Relaxed structures from a DFT study of Sb on Si's site near the interface of pseudomorphic Si0.75Ge0.25 on Si(001)

They can include metastable forms and reference structures, such as a clean host or a free molecule. Learned potentials proposed many of the starting structures, and made any amorphous part.

A periodic cell (Ge30SbSi209, charge +1), relaxed in HSE06:
240
Lattice="12.174 0 0 0 12.174 0 0 0 32.9198" pbc="T T T"
Si 7.914 0.599 0.687
Si 11.563 1.855 0.693
Si 3.037 3.031 0.712
Si 6.679 4.288 0.689
Ge 10.343 5.475 0.715
Si 1.829 6.684 0.709
Si 5.468 7.927 0.707
Ge 9.12 9.136 0.715
Ge 0.63 10.308 0.691
Si 4.27 11.565 0.716
Ge 0.013 0.026 2.087
Si 3.659 1.215 2.079
Ge 7.31 2.444 2.081
Si 10.969 3.633 2.105
Si 2.405 4.849 2.059
Si 6.106 6.11 2.052
Si 9.752 7.31 2.12
Si 1.231 8.478 2.108
Si 4.856 9.739 2.086
Si 8.47 10.98 2.087
Ge 4.248 5.497 3.435
Si 7.911 6.711 3.433
Si 1.865 0.611 3.465
Si 5.469 1.796 3.458
Si 9.164 3.029 3.475
Si 0.602 4.276 3.457
Si 11.582 7.893 3.474
Si 3.04 9.136 3.463
Si 6.669 10.354 3.458
Ge 10.305 11.569 3.495
Si 6.088 0.003 4.835
Ge 8.533 4.88 4.849
Si 3.609 7.32 4.836
Si 7.294 8.517 4.783
Si 10.974 9.709 4.824
Si 2.468 10.975 4.819
Si 9.719 1.246 4.892
Ge 1.209 2.435 4.866
Ge 4.868 3.626 4.873
Si 0.005 6.077 4.853
Si 7.886 0.642 6.217
Si 10.384 5.464 6.247
Si 1.822 6.682 6.22
Ge 5.48 7.884 6.198
Ge 9.135 9.077 6.195
Ge 0.621 10.369 6.217
Si 4.261 11.618 6.194
Si 11.534 1.826 6.267
Si 3.029 3.05 6.28
Si 6.708 4.252 6.258
Si -0.001 0.029 7.638
Si 3.655 1.226 7.612
Si 7.303 2.44 7.613
Si 10.959 3.651 7.632
Si 2.428 4.879 7.618
Si 6.08 6.052 7.617
Si 9.721 7.246 7.612
Si 1.208 8.498 7.575
Ge 4.882 9.787 7.591
Ge 8.54 10.975 7.603
Si 1.834 0.632 8.98
Si 5.475 1.857 8.969
Si 9.127 3.029 8.986
Si 0.613 4.267 8.992
Si 4.262 5.446 8.978
Si 7.903 6.646 8.966
Ge 11.554 7.915 8.995
Ge 3.005 9.145 8.992
Si 6.712 10.356 8.992
Si 10.375 11.573 9.014
Si 1.255 2.454 10.347
Si 8.487 4.841 10.341
Ge 6.115 0.03 10.364
Si 9.728 1.209 10.354
Si 4.869 3.648 10.369
Si 0.027 6.075 10.375
Ge 3.66 7.269 10.398
Ge 7.315 8.502 10.366
Si 10.951 9.762 10.402
Si 2.374 10.988 10.364
Ge 11.589 1.791 11.725
Si 3.047 3.06 11.741
Si 6.692 4.253 11.738
Ge 10.319 5.509 11.723
Si 7.947 0.632 11.774
Si 1.81 6.67 11.781
Si 5.5 7.871 11.786
Si 9.135 9.162 11.769
Si 0.605 10.344 11.757
Ge 4.219 11.58 11.751
Si 3.616 1.251 13.128
Si 7.322 2.455 13.117
Si 2.45 4.864 13.137
Si 6.107 6.058 13.14
Si 9.692 7.338 13.13
Si 1.241 8.525 13.105
Si 8.517 10.975 13.135
Si 0.008 12.133 13.149
Ge 10.948 3.649 13.155
Ge 4.882 9.713 13.173
Si 1.831 0.589 14.49
Ge 5.477 1.83 14.517
Si 9.09 3.076 14.53
Si 0.644 4.238 14.494
Si 4.28 5.463 14.501
Si 7.906 6.702 14.521
Ge 11.557 7.95 14.491
Si 3.016 9.102 14.535
Si 6.731 10.36 14.545
Si 10.336 11.57 14.491
Ge 9.71 1.225 15.904
Ge 1.23 2.416 15.914
Si 4.877 3.679 15.916
Si 8.508 4.89 15.902
Ge 12.161 6.049 15.888
Si 3.695 7.29 15.867
Si 7.313 8.524 15.896
Si 10.907 9.777 15.886
Si 2.459 10.964 15.863
Si 6.087 12.153 15.917
Si 1.914 6.545 17.192
Si 0.555 10.514 17.161
Si 7.876 0.6 17.303
Si 11.546 1.852 17.307
Si 3.087 3.03 17.293
Si 6.698 4.271 17.277
Si 10.317 5.463 17.295
Si 5.492 7.908 17.266
Si 9.12 9.141 17.28
Si 4.258 11.556 17.271
Si 3.673 1.205 18.647
Si 7.296 2.442 18.647
Si 6.081 6.086 18.642
Si 9.692 7.296 18.633
Sb 1.222 8.532 18.642
Si 4.913 9.746 18.627
Si 12.163 0.045 18.671
Si 10.935 3.661 18.667
Si 2.455 4.821 18.679
Si 8.52 10.959 18.653
Si 1.84 0.621 20.009
Si 5.484 1.827 20.018
Si 9.116 3.039 20.02
Si 0.598 4.256 20.014
Si 4.272 5.476 20.02
Si 7.889 6.692 20.019
Si 6.711 10.352 20.022
Si 10.341 11.567 20.014
Si 11.417 7.863 20.12
Si 3.196 9.185 20.125
Si 6.092 0.004 21.38
Si 9.735 1.217 21.381
Si 1.217 2.436 21.38
Si 4.872 3.65 21.383
Si 8.514 4.867 21.378
Si 12.171 6.055 21.412
Si 3.674 7.281 21.412
Si 7.301 8.521 21.383
Si 10.933 9.764 21.41
Si 2.441 10.997 21.411
Si 7.914 0.606 22.744
Si 11.563 1.824 22.737
Si 3.043 3.049 22.739
Si 6.695 4.259 22.745
Si 0.61 10.347 22.749
Si 10.332 5.463 22.756
Si 1.824 6.702 22.752
Si 5.493 7.91 22.764
Si 9.113 9.133 22.761
Si 4.275 11.585 22.759
Si 12.171 0.004 24.103
Si 3.653 1.232 24.111
Si 7.305 2.433 24.103
Si 10.953 3.642 24.11
Si 2.434 4.87 24.104
Si 6.094 6.08 24.114
Si 9.738 7.301 24.107
Si 1.216 8.525 24.111
Si 4.869 9.744 24.107
Si 8.513 10.962 24.116
Si 1.825 0.613 25.461
Si 5.481 1.831 25.466
Si 9.127 3.036 25.467
Si 0.607 4.262 25.462
Si 4.26 5.479 25.463
Si 7.918 6.691 25.471
Si 11.562 7.913 25.465
Si 3.044 9.136 25.464
Si 6.69 10.349 25.472
Si 10.347 11.566 25.465
Si 6.081 0.003 26.826
Si 9.738 1.216 26.829
Si 1.216 2.438 26.822
Si 4.87 3.655 26.823
Si 8.522 4.863 26.826
Si 12.172 6.087 26.823
Si 3.651 7.306 26.818
Si 7.306 8.52 26.823
Si 10.956 9.74 26.823
Si 2.434 10.962 26.82
Si 7.908 0.607 28.182
Si 11.566 1.83 28.183
Si 3.045 3.046 28.18
Si 6.692 4.259 28.183
Si 10.346 5.473 28.181
Si 1.827 6.699 28.177
Si 5.478 7.91 28.175
Si 9.13 9.133 28.182
Si 0.61 10.35 28.177
Si 4.256 11.569 28.183
Si 0.005 0.002 29.536
Si 3.65 1.222 29.543
Si 7.298 2.431 29.542
Si 10.957 3.653 29.548
Si 2.436 4.874 29.535
Si 6.078 6.085 29.537
Si 9.733 7.301 29.533
Si 1.221 8.525 29.536
Si 4.871 9.736 29.53
Si 8.52 10.959 29.541
Si 1.827 0.61 30.9
Si 5.473 1.827 30.908
Si 9.124 3.039 30.898
Si 0.617 4.265 30.897
Si 4.255 5.48 30.904
Si 7.902 6.697 30.889
Si 11.563 7.908 30.882
Si 3.054 9.125 30.893
Si 6.69 10.349 30.893
Si 10.351 11.574 30.89
Si 8.494 4.867 32.24
Si 0.019 6.098 32.248
Si 7.274 8.515 32.245
Si 10.953 9.735 32.222
Si 2.474 10.96 32.242
Si 9.742 1.219 32.262
Si 1.22 2.438 32.258
Si 4.855 3.654 32.267
Si 3.649 7.304 32.269
Si 6.085 12.171 32.261

A periodic cell (Ge60SbSi419, charge +1), relaxed in HSE06:
480
Lattice="12.174 12.174 0 -12.174 12.174 0 0 0 32.9198" pbc="T T T"
Si -0.61 1.855 0.692
Ge -1.831 5.475 0.714
Si 1.83 6.684 0.708
Si -6.705 7.926 0.706
Si 5.468 7.927 0.705
Ge -3.054 9.136 0.713
Ge 9.12 9.136 0.713
Ge 0.63 10.308 0.69
Si -7.904 11.565 0.715
Si 4.27 11.565 0.715
Si -4.26 12.773 0.686
Si 7.914 12.774 0.686
Si -0.611 14.029 0.692
Si -9.137 15.205 0.711
Si 3.037 15.205 0.71
Si -5.495 16.462 0.688
Si 6.679 16.462 0.688
Ge -1.831 17.649 0.714
Si 1.83 18.857 0.708
Ge 0.63 22.482 0.69
Ge 0.013 0.026 2.086
Si -1.205 3.633 2.105
Si 2.405 4.849 2.058
Si -6.068 6.11 2.052
Si 6.106 6.11 2.052
Si -2.422 7.31 2.119
Si 1.231 8.478 2.107
Si -7.318 9.739 2.086
Si 4.856 9.739 2.086
Si -3.704 10.98 2.087
Si 8.47 10.98 2.086
Ge 0.013 12.2 2.086
Si -8.514 13.389 2.079
Si 3.659 13.389 2.079
Ge -4.864 14.618 2.081
Ge 7.31 14.618 2.081
Si -1.205 15.807 2.105
Si 2.405 17.023 2.058
Si -2.422 19.484 2.119
Si 1.231 20.652 2.107
Ge 4.248 5.497 3.436
Si -4.263 6.711 3.434
Ge 4.248 17.671 3.436
Si -4.263 18.885 3.434
Si -3.01 3.03 3.476
Si 0.603 4.276 3.458
Si -0.592 7.894 3.475
Si -9.134 9.136 3.464
Si 3.04 9.136 3.464
Si -5.505 10.354 3.459
Si 6.669 10.354 3.459
Ge -1.869 11.569 3.497
Ge 10.305 11.569 3.496
Si -10.308 12.785 3.466
Si 1.865 12.785 3.466
Si -6.705 13.97 3.46
Si 5.469 13.97 3.459
Si -3.01 15.204 3.476
Si 0.602 16.45 3.458
Si -0.592 20.067 3.475
Si 3.61 7.32 4.838
Si -4.879 8.516 4.785
Si 7.295 8.517 4.785
Si -1.199 9.708 4.826
Si -9.706 10.975 4.821
Si 2.468 10.975 4.821
Si -6.086 12.177 4.837
Si 6.088 12.177 4.836
Si 3.61 19.494 4.838
Si -1.2 21.883 4.826
Ge 1.21 2.435 4.868
Ge -3.641 4.88 4.851
Si 0.005 6.078 4.855
Si -2.455 13.419 4.894
Si 9.72 13.419 4.894
Ge 1.208 14.609 4.868
Ge -7.305 15.8 4.875
Ge 4.869 15.8 4.875
Ge -3.641 17.053 4.852
Si 0.005 18.251 4.855
Si 1.822 6.682 6.223
Ge -6.694 7.883 6.202
Ge 5.48 7.884 6.201
Ge -3.039 9.077 6.198
Ge 0.621 10.369 6.221
Si -7.913 11.618 6.198
Si 4.261 11.618 6.197
Si -4.288 12.816 6.221
Si 7.886 12.816 6.22
Si 1.822 18.856 6.222
Ge -3.039 21.252 6.199
Ge 0.621 22.543 6.22
Si -0.64 1.826 6.27
Si 3.03 3.05 6.285
Si -1.79 5.464 6.25
Si -0.641 14 6.271
Si 3.029 15.224 6.283
Si -5.466 16.426 6.262
Si 6.708 16.426 6.261
Si -1.79 17.638 6.25
Si 0 0.03 7.641
Si -1.215 3.651 7.636
Si 2.429 4.879 7.622
Si -2.452 7.246 7.616
Si 1.208 8.498 7.58
Ge -7.291 9.787 7.595
Ge 4.881 9.787 7.596
Ge -3.634 10.975 7.608
Ge 8.54 10.976 7.609
Si -0.001 12.203 7.642
Si -8.517 13.4 7.618
Si 3.655 13.399 7.615
Si -4.871 14.614 7.618
Si 7.303 14.614 7.617
Si -1.217 15.824 7.638
Si 2.428 17.052 7.621
Si -6.095 18.226 7.621
Si 6.08 18.225 7.622
Si -2.453 19.42 7.616
Si 1.208 20.672 7.578
Si 0.614 4.268 8.998
Si 4.262 5.446 8.985
Si -4.27 6.646 8.971
Ge -0.62 7.915 9.001
Ge 3.005 9.144 8.998
Si -5.462 10.356 8.998
Si 6.711 10.356 8.998
Si -1.798 11.573 9.02
Si 10.376 11.576 9.021
Si -10.34 12.807 8.986
Si 1.834 12.804 8.986
Si -6.697 14.03 8.978
Si 5.474 14.03 8.974
Si -3.049 15.203 8.994
Si 9.127 15.204 8.991
Si 0.614 16.44 8.998
Si 4.262 17.617 8.985
Si -4.271 18.82 8.971
Ge -0.62 20.089 8.999
Ge 3.005 21.318 8.996
Si -3.686 4.841 10.347
Si -3.691 17.016 10.35
Si 1.255 2.456 10.353
Si 0.027 6.076 10.383
Ge 3.659 7.268 10.406
Ge -4.857 8.503 10.373
Ge 7.313 8.501 10.373
Si -1.222 9.762 10.41
Si -9.799 10.988 10.368
Si 2.373 10.987 10.371
Ge -6.054 12.202 10.373
Ge 6.113 12.203 10.37
Si -2.446 13.382 10.361
Si 9.73 13.387 10.362
Si 1.254 14.627 10.353
Si -7.305 15.823 10.376
Si 4.867 15.818 10.377
Si 0.026 18.249 10.379
Ge 3.66 19.442 10.403
Si -1.223 21.936 10.407
Ge -0.584 1.8 11.739
Si 3.046 3.064 11.75
Ge -1.855 5.51 11.732
Ge -0.584 13.96 11.734
Si 6.692 16.426 11.743
Ge -1.856 17.682 11.729
Si 1.809 6.673 11.792
Si -6.673 7.871 11.79
Si 5.499 7.872 11.794
Si -3.037 9.162 11.778
Si 9.135 9.162 11.774
Si 0.607 10.34 11.767
Ge -7.954 11.581 11.756
Ge 4.219 11.578 11.759
Si -4.221 12.802 11.787
Si 7.947 12.807 11.778
Si 3.046 15.226 11.753
Si -5.487 16.431 11.751
Si 1.81 18.843 11.786
Si 0.606 22.519 11.761
Si 2.449 4.867 13.148
Si -2.476 7.339 13.139
Si 1.24 8.524 13.121
Si 8.516 10.975 13.139
Si -8.557 13.426 13.133
Si 3.608 13.414 13.146
Si -4.852 14.629 13.123
Si 7.322 14.629 13.122
Si 2.449 17.036 13.141
Si 6.108 18.232 13.145
Si -2.484 19.511 13.134
Si 1.24 20.698 13.11
Ge -1.218 3.661 13.174
Ge -7.289 9.714 13.178
Ge 4.877 9.711 13.182
Si -3.644 10.972 13.152
Si 0.01 12.13 13.161
Ge -1.227 15.821 13.16
Si -6.08 18.235 13.157
Si 0.009 24.309 13.155
Si 0.648 4.262 14.521
Si 4.263 5.479 14.526
Si -4.267 6.702 14.525
Ge -0.619 7.948 14.509
Si 6.729 10.359 14.549
Si -1.821 11.554 14.517
Si 10.336 11.572 14.495
Si 1.828 12.74 14.516
Si -10.344 12.768 14.496
Ge -6.698 14.007 14.524
Ge 5.477 14.001 14.522
Si -3.083 15.246 14.536
Si 9.09 15.252 14.535
Si 0.644 16.407 14.499
Si 4.28 17.636 14.505
Si -4.271 18.876 14.527
Ge -0.619 20.122 14.495
Si 3.017 21.278 14.539
Si 3.017 9.103 14.552
Si -5.44 10.359 14.551
Ge 1.232 2.423 15.918
Si -3.661 4.892 15.908
Ge 0.019 6.076 15.929
Si 3.656 7.293 15.906
Si -4.854 8.525 15.901
Si 7.307 8.522 15.901
Si -1.228 9.773 15.924
Si 2.431 10.937 15.902
Si -9.715 10.967 15.865
Si 6.082 12.15 15.923
Si -6.085 12.155 15.921
Ge -2.458 13.394 15.908
Ge 9.711 13.4 15.909
Ge 1.229 14.583 15.918
Si -7.302 15.857 15.92
Si 4.877 15.851 15.92
Si -3.668 17.061 15.905
Ge -0.013 18.219 15.891
Si 3.697 19.464 15.87
Si -1.269 21.951 15.889
Si 1.915 18.718 17.193
Si 0.554 22.689 17.162
Si -0.628 1.858 17.31
Si -1.852 5.476 17.294
Si 1.864 6.703 17.309
Si -6.679 7.912 17.267
Si 5.48 7.916 17.266
Si -3.042 9.133 17.28
Si 9.116 9.137 17.282
Si 0.607 10.357 17.278
Si 4.253 11.544 17.271
Si -7.919 11.567 17.274
Si -4.294 12.771 17.307
Si 7.874 12.772 17.304
Si -0.618 13.996 17.315
Si -9.097 15.233 17.301
Si 3.087 15.198 17.296
Si -5.48 16.448 17.28
Si 6.7 16.447 17.277
Si -1.856 17.626 17.298
Si -6.076 6.093 18.643
Si 6.07 6.091 18.641
Si -2.434 7.312 18.646
Si 1.222 8.532 18.645
Si 4.865 9.73 18.64
Si -7.26 9.752 18.626
Si -8.508 13.396 18.645
Si 3.669 13.369 18.647
Si -4.878 14.616 18.645
Si 7.296 14.616 18.647
Si -2.483 19.464 18.632
Sb 1.222 20.706 18.641
Si -0.017 0.046 18.671
Si -1.234 3.671 18.666
Si 2.439 4.87 18.664
Si -3.644 10.954 18.652
Si 8.503 10.952 18.655
Si 0.005 12.17 18.656
Si -1.232 15.817 18.664
Si 2.462 16.994 18.678
Si 0.605 4.268 20.014
Si 4.259 5.481 20.019
Si -4.256 6.701 20.011
Si -0.604 7.914 20.004
Si 3.043 9.135 20.011
Si 6.682 10.342 20.014
Si -5.457 10.352 20.019
Si -1.82 11.562 20.014
Si 10.331 11.565 20.01
Si -10.337 12.798 20.007
Si 1.833 12.783 20.008
Si -6.692 14.003 20.017
Si 5.481 13.997 20.014
Si -3.056 15.21 20.019
Si 9.119 15.216 20.016
Si 0.601 16.426 20.012
Si 4.283 17.652 20.016
Si -4.291 18.866 20.016
Si -8.976 9.186 20.124
Si -0.758 20.036 20.118
Si 1.215 2.442 21.374
Si -3.655 4.872 21.373
Si 0.001 6.093 21.373
Si 3.648 7.309 21.374
Si -4.866 8.52 21.378
Si 7.293 8.522 21.378
Si -1.215 9.735 21.371
Si -9.733 10.999 21.407
Si 2.438 10.959 21.373
Si -6.081 12.178 21.374
Si 6.087 12.173 21.375
Si -2.437 13.386 21.374
Si 9.733 13.392 21.377
Si 1.219 14.604 21.374
Si -7.305 15.828 21.376
Si 4.874 15.822 21.379
Si -3.661 17.041 21.373
Si -0.002 18.226 21.407
Si 3.678 19.454 21.409
Si -1.244 21.938 21.407
Si -0.611 1.827 22.731
Si 3.042 3.05 22.735
Si -1.826 5.479 22.731
Si 1.824 6.7 22.735
Si 5.471 7.913 22.739
Si -3.039 9.129 22.736
Si 0.61 10.348 22.731
Si 4.26 11.568 22.735
Si -4.258 12.78 22.739
Si 7.91 12.779 22.738
Si -0.61 13.997 22.733
Si 3.042 15.22 22.733
Si -5.481 16.433 22.739
Si 6.699 16.434 22.738
Si 1.825 18.875 22.748
Si 0.609 22.522 22.744
Si -6.675 7.91 22.758
Si 9.107 9.133 22.755
Si -7.897 11.585 22.756
Si -1.843 17.637 22.752
Si -0.003 0.006 24.098
Si -1.218 3.654 24.092
Si 2.432 4.874 24.094
Si -6.078 6.079 24.108
Si 6.084 6.087 24.096
Si -2.433 7.302 24.095
Si 1.216 8.525 24.095
Si -7.302 9.742 24.101
Si 4.867 9.742 24.095
Si -3.65 10.954 24.098
Si 8.512 10.962 24.11
Si -0.001 12.172 24.093
Si -8.52 13.407 24.106
Si 3.651 13.394 24.094
Si -4.869 14.607 24.096
Si 7.305 14.606 24.096
Si -1.221 15.814 24.105
Si 2.435 17.041 24.098
Si -2.438 19.476 24.101
Si 1.216 20.699 24.105
Si -3.043 3.041 25.454
Si 0.607 4.263 25.453
Si 4.259 5.479 25.454
Si -4.252 6.692 25.462
Si -0.609 7.914 25.455
Si -9.129 9.135 25.459
Si 3.041 9.134 25.453
Si -5.475 10.348 25.459
Si 6.687 10.348 25.463
Si -1.825 11.566 25.457
Si 10.347 11.567 25.46
Si -10.349 12.787 25.457
Si 1.824 12.786 25.453
Si -6.692 14.005 25.461
Si 5.477 14 25.453
Si -3.047 15.21 25.462
Si 0.606 16.436 25.457
Si 4.261 17.652 25.457
Si -4.264 18.867 25.459
Si -0.613 20.087 25.46
Si 1.216 2.44 26.816
Si -3.651 4.863 26.818
Si -0.002 6.088 26.815
Si 3.65 7.307 26.809
Si -4.866 8.519 26.816
Si 7.304 8.521 26.816
Si -1.217 9.739 26.815
Si -9.74 10.962 26.815
Si 2.434 10.961 26.812
Si -6.089 12.174 26.816
Si 6.08 12.176 26.817
Si -2.436 13.388 26.822
Si 9.739 13.394 26.82
Si 1.217 14.61 26.816
Si -7.304 15.83 26.816
Si 4.869 15.824 26.813
Si -3.656 17.039 26.817
Si -0.002 18.261 26.818
Si 3.651 19.479 26.813
Si -1.218 21.915 26.818
Si -0.607 1.831 28.178
Si 3.045 3.046 28.174
Si -1.827 5.474 28.175
Si 1.827 6.699 28.171
Si -6.695 7.91 28.169
Si 5.477 7.91 28.169
Si -3.043 9.133 28.176
Si 9.128 9.133 28.176
Si 0.61 10.35 28.171
Si -7.915 11.568 28.177
Si 4.255 11.568 28.177
Si -4.265 12.781 28.177
Si 7.908 12.783 28.174
Si -0.608 14.004 28.178
Si 3.045 15.219 28.174
Si -5.482 16.433 28.178
Si 6.692 16.431 28.175
Si -1.83 17.648 28.175
Si 1.827 18.873 28.173
Si 0.611 22.524 28.174
Si 0.005 0.003 29.532
Si -1.217 3.654 29.543
Si 2.436 4.874 29.53
Si 6.078 6.085 29.532
Si -2.44 7.3 29.528
Si 1.221 8.525 29.531
Si -7.302 9.735 29.525
Si 4.871 9.736 29.525
Si -3.654 10.958 29.537
Si 8.52 10.96 29.535
Si 0.005 12.175 29.531
Si -8.522 13.396 29.537
Si 3.651 13.396 29.538
Si -4.876 14.605 29.537
Si 7.298 14.605 29.536
Si -1.218 15.827 29.541
Si 2.437 17.047 29.531
Si 6.078 18.257 29.53
Si -2.441 19.475 29.529
Si 1.221 20.699 29.532
Si 0.617 4.265 30.894
Si 4.255 5.48 30.9
Si -4.272 6.696 30.884
Si -0.61 7.908 30.878
Si -9.12 9.125 30.891
Si 3.054 9.125 30.89
Si -5.484 10.349 30.89
Si 6.69 10.35 30.889
Si -1.822 11.574 30.887
Si 10.351 11.574 30.887
Si -10.346 12.784 30.896
Si 1.827 12.784 30.896
Si -6.701 14.001 30.904
Si 5.473 14.001 30.904
Si -3.05 15.213 30.895
Si 9.124 15.213 30.894
Si 0.616 16.439 30.893
Si 4.256 17.654 30.9
Si -4.272 18.871 30.885
Si -0.611 20.082 30.879
Si -3.68 4.867 32.237
Si 0.02 6.098 32.245
Si -4.901 8.514 32.242
Si 7.274 8.516 32.242
Si -1.221 9.735 32.219
Si -9.699 10.961 32.24
Si 2.475 10.96 32.24
Si -3.68 17.041 32.237
Si 0.019 18.272 32.245
Si -1.221 21.91 32.219
Si 1.22 2.438 32.255
Si 3.649 7.304 32.267
Si -6.088 12.171 32.259
Si 6.086 12.171 32.258
Si -2.431 13.392 32.26
Si 9.742 13.393 32.259
Si 1.219 14.612 32.255
Si -7.319 15.828 32.264
Si 4.856 15.828 32.264
Si 3.649 19.478 32.267
